| crystal | symmetry | case | functional | work function Φ [eV] |
|---|---|---|---|---|
| hexagonal TaNbInC | P-6m2 | (10-10) surface plane, outermost layer In (out of Nb2In), subsurface 2 Ta (out of Ta2In) and 2 C | r²SCAN | 3.92 |
| Heusler LuNi2Sn | Fm-3m | (110) surface, ending in LuNi2Sn over LuNi2Sn | r²SCAN | 3.64 |
| monoclinic Mn2Sb3Te | Pm | (0 0 1) surface plane, outermost layer Te, subsurface Mn | r²SCAN | 4.81 |
| rhombohedral MgZr4C3 | R-3m | (10-11) surface plane, outermost layer Zr, subsurface C, Zr, Zr, C and C | r²SCAN | 3.16 |
| Fe2MnAl | I4mm | (001) surface, ending in MnAl over 2 Fe | r²SCAN | 4.66 |
| tetragonal Ba2O | P4/nmm | (1 0 0) surface plane, outermost layer a half layer of Ba2O, subsurface Ba2O | r2SCAN+rVV10 | 2.20 |
| tetragonal LuCu2O4 | I41/a | (2 1 1) surface plane, outermost layer LuO2, subsurface Cu3O2 | r²SCAN | 5.04 |
| cubic ScAg2Al | Fm-3m | (1 0 0) surface plane, outermost layer ScAl, subsurface 2 Ag | r²SCAN | 3.65 |
| tetragonal Rh2TiAl | I4/mmm | (1 0 1) surface plane, outermost layer Rh, subsurface Al | r²SCAN | 4.44 |
| orthorhombic Sc5AsS4 | Immm | (1 0 5) surface plane, outermost layer Sc5AsS4, subsurface Sc5AsS4 | r²SCAN | 2.90 |
| orthorhombic Y5Si4 | Pnma | (1 0 0) surface plane, outermost layer Si, subsurface 2 Y | r²SCAN | 3.20 |
| tetragonal Y5Al3C4 | P4/mbm | (1 1 0) surface plane, outermost layer Y2C, subsurface 2 Al | r²SCAN | 3.00 |
| tetragonal MnFeCo2 | P4/mmm | (1 0 1) surface plane, outermost layer a half layer of Fe, subsurface Co | r²SCAN | 4.17 |
| tetragonal HfNi4P2 | P42/mnm | (1 0 0) surface plane, outermost layer Hf, subsurface Ni | r²SCAN | 3.73 |
| orthorhombic Sr3Mg4In4 | Immm | (0 0 1) surface plane, outermost layer 2 Mg, subsurface In | r²SCAN | 3.60 |
| orthorhombic Ba3Pt4Al4 | Cmcm | (0 0 1) surface plane, outermost layer Al, subsurface BaPt2Al2 | r²SCAN | 3.17 |
| hexagonal Fe3GaGe2 | P6/mmm | (10-11) surface plane, outermost layer a half layer of Fe, subsurface Ge | r²SCAN | 4.27 |
| Y4PTe3 | Cmmm | (010) surface, ending in Y over 2 Te | r2SCAN+rVV10 | 2.97 |
| tetragonal CuAgGa4 | P4/mmm | (1 0 0) surface plane, outermost layer AgGa2, subsurface CuGa2 | r²SCAN | 4.52 |
| tetragonal Sc4Mg3Hf | P4/mmm | (1 0 0) surface plane, outermost layer 4 Sc, subsurface Mg3Hf | r²SCAN | 3.03 |
| cubic PtAlSi | F-43m | (1 1 0) surface plane, outermost layer PtAlSi, subsurface PtAlSi | r²SCAN | 4.80 |
| orthorhombic CaNi2Al8 | Pbam | (0 1 0) surface plane, outermost layer Al, subsurface CaAl | r²SCAN | 4.06 |
| tetragonal CaPd2As2 | I4/mmm | (1 0 1) surface plane, outermost layer Pd, subsurface As | r²SCAN | 4.90 |
| orthorhombic Y2Rh2CuSi3 | Amm2 | (0 1 1) surface plane, outermost layer a half layer of Y, subsurface Rh, Si and Cu | r²SCAN | 3.66 |